rhombohedral dibismuth tritelluride (space group R-3m) (+2% (0001) biaxial strain) was studied in PBE+D3(BJ), where its strain normal to the (0001) plane equals -2.221 %.

Within PBEsol, hexagonal CoNi<sub>4</sub>Cu<sub>5</sub> (space group P-6m2) (-3% (0001) biaxial strain) is found to have a strain normal to the (0001) plane of 1.865 %.

Within PBE, rhombohedral PbSiC<sub>2</sub> (space group R3m) (-3% (0001) biaxial strain) is found to have a strain normal to the (0001) plane of 1.026 %.

Within rev-vdW-DF2, rhombohedral MnSnCl<sub>6</sub> (space group R3) (+3% (0001) biaxial strain) is found to have a strain normal to the (0001) plane of -1.228 %.